SevenNet-l3i5 (machine-learned potential) gives PtCuAl₅ in Cm an average volume per atom of 15.3 Å³ per atom.